First-principles data

formula	case	method	remark	dissociation energy at 0 K [eV]
gas-phase dissociation Ni(allyl)(hfac)⁻ → Ni(hfac)⁻ + allyl	hfac: hexafluoroacetylacetonato	ωB97M-V//ωB97X-D3(BJ)	not checked against measurements; the double hybrid and the other functionals disagree; a ground state's spin is unsure	2.36
gas-phase dissociation CrCp(CO)(NO)⁻ → CrCp(CO) + NO⁻	-	ωB97M-V//ωB97X-D3(BJ)	not checked against measurements; spin-contaminated	2.66
gas-phase dissociation BMe2(SMe)⁺ → BMe2 + SMe⁺ (rearranged)	-	ωB97M-V//ωB97X-D3(BJ)	not checked against measurements	3.50
gas-phase dissociation AlCl2(iPr-amd)⁻ → AlCl(iPr-amd)⁻ + Cl	iPr-amd: N,N'-diisopropylacetamidinato	ωB97M-V//ωB97X-D3(BJ)	not checked against measurements; the ion is at best metastable; a dipole-bound anion wouldn't show in this basis	4.38
loss of CO from gas-phase Fe(CO)3(PF3)⁺ to form Fe(CO)2(PF3)⁺	-	ωB97M-V//ωB97X-D3(BJ)	not checked against measurements; far from the other functionals; a ground state's spin is unsure	0.89
gas-phase dissociation Pt(C2Me2)(CO)2⁺ → Pt(CO)2⁺ + MeC≡CMe	C2Me2: 2-butyne	ωB97M-V//ωB97X-D3(BJ)	not checked against measurements; far from the other functionals	1.96
the gas-phase dissociation Cr(C2H4)(CO)4⁺ → Cr(C2H4)(CO)3 + CO⁺	-	ωB97M-V//ωB97X-D3(BJ)	not checked against measurements; far from the other functionals; the double hybrid and the other functionals disagree; a ground state's spin is unsure	8.76
gas-phase dissociation Mg(OH)(dmap)⁻ → Mg(dmap)⁻ + OH	dmap: 1-dimethylamino-2-propoxo	ωB97M-V//ωB97X-D3(BJ)	not checked against measurements; the ion is at best metastable; a dipole-bound anion wouldn't show in this basis	3.98
gas-phase dissociation Nb(SiMe3)F4⁺ (rearranged) → NbF4 + SiMe3⁺	-	ωB97M-V//ωB97X-D3(BJ)	not checked against measurements	1.13
gas-phase dissociation VCl3(NEt2)⁺ → VCl2(NEt2) + Cl⁺	-	ωB97M-V//ωB97X-D3(BJ)	not checked against measurements; the double hybrid and the other functionals disagree; a structure keeps a stray imaginary mode; the ion is at best metastable	7.70
gas-phase dissociation ScCl2(NMe2)⁺ → ScCl(NMe2)⁺ + Cl	-	ωB97M-V//ωB97X-D3(BJ)	not checked against measurements	3.16
gas-phase dissociation Ti(NHtBu)(OMe)3⁺ → Ti(OMe)3⁺ + NHtBu	-	ωB97M-V//ωB97X-D3(BJ)	not checked against measurements	2.55
gas-phase dissociation Ni(CO)2(NCMe)⁺ (rearranged) → Ni(CO)(NCMe) + CO⁺	NCMe: acetonitrile	ωB97M-V//ωB97X-D3(BJ)	not checked against measurements; unsure, as CCSD(T) disagrees; the double hybrid and the other functionals disagree	9.10
gas-phase dissociation Se(tBu)2⁺ → Se(tBu)⁺ + tBu	-	ωB97M-V//ωB97X-D3(BJ)	not checked against measurements	3.08
gas-phase dissociation HfCl3(hmds)⁺ → HfCl3⁺ + hmds	hmds: bis(trimethylsilyl)amido	ωB97M-V//ωB97X-D3(BJ)	not checked against measurements	4.07
the gas-phase dissociation Ge(hmds)(OH)⁺ → Ge(OH)⁺ + hmds	hmds: bis(trimethylsilyl)amido	ωB97M-V//ωB97X-D3(BJ)	not checked against measurements	2.61